Calculated properties

## monoclinic hafnium dioxide (P21/c, No. 14), Mg_{Hf} defect, charge 0, C1 symmetry, local vibrational mode: the only one, mainly a stretch of O-O
DFT-r2SCAN results
remark: its lab check passed, but had no case like this; may lie within the host's longitudinal optical band
isotopic shift in harmonic frequency when the defect's ¹⁶O is replaced by ¹⁸O: -24.2 1/cm
harmonic mode shift Δν upon ¹⁸O labeling of one ¹⁶O site 1.49 Å away from the defect O: -23.3 1/cm

## indium gallium zinc oxide (P2/m, No. 10), H_{i}-F_{i} pair, Ga and Zn ordered in rows, charge 0, C1 symmetry, local vibrational mode: the 6th highest of 6
DFT-r2SCAN results
remark: its lab check passed, but had no case like this
H→D isotope shift of the defect's harmonic vibrational frequency: -45.8 1/cm
harmonic H/D frequency ratio with the defect's H replaced by D: 1.064
change in harmonic vibrational frequency on ¹⁸O labelling of one ¹⁶O lying 0.97 Å from the H of the defect: -29.4 1/cm

## diamond cubic Si (Fd-3m), interstitial C, charge 0, C2v symmetry, local vibrational mode: the 2nd highest of 2, mainly a stretch of Si-C
DFT-r2SCAN results
¹²C→¹³C isotope shift of the harmonic frequency for the defect's C atom: -26.8 1/cm
harmonic frequency shift on substituting ³⁰Si for ²⁸Si at a neighboring site 1.73 Å from the defect C atom: -7.9 1/cm

## alpha-quartz SiO2 (P3221), C on O's site, charge +2, C1 symmetry, local vibrational mode: the only one found about its light atoms, mainly a stretch of O-C
DFT-r2SCAN results
remark: its lab check passed, but had no case like this; further local modes may be missing
¹²C→¹³C isotope shift of the harmonic frequency for the defect's C atom: -33.5 1/cm
change in harmonic vibrational frequency on ¹⁸O labelling of one ¹⁶O lying 1.27 Å from the C of the defect: -32.3 1/cm

## α-aluminium oxide (R-3c, No. 167), O_{i} defect, charge -2, C2 symmetry, local vibrational mode: the highest of 2
DFT-r2SCAN results
remark: its lab check passed, but had no case like this
isotopic shift in harmonic frequency when the defect's ¹⁶O is replaced by ¹⁸O: -10.4 1/cm

## beta-trisilicon tetranitride, Si_{N}-Hf_{Si} pair, charge +4, Cs symmetry, local vibrational mode: the highest of 4 found about its light atoms, mainly a stretch of N-Si
DFT-r2SCAN results
remark: further local modes may be missing; may lie within the host's longitudinal optical band
isotopic shift Δν in the harmonic approximation (³⁰Si relative to ²⁸Si at the Si atom of the defect): -4.5 1/cm

## 4H-carborundum, H_{i}-Cl_{C} pair, 4H polytype, charge +2, Cs symmetry, local vibrational mode: the highest of 3, mainly a stretch of Si-H
DFT-r2SCAN results
remark: the structure may be metastable in r2SCAN
H→D isotope shift of the defect's harmonic vibrational frequency: -657.9 1/cm
harmonic H/D frequency ratio with the defect's H replaced by D: 1.397

## hexagonal gallium(III) nitride, H_{i}-Sn_{Ga} pair, charge 0, Cs symmetry, local vibrational mode: the highest of 3, mainly a stretch of Sn-H
DFT-r2SCAN results
H→D isotope shift of the defect's harmonic vibrational frequency: -490.1 1/cm
harmonic H/D frequency ratio with the defect's H replaced by D: 1.399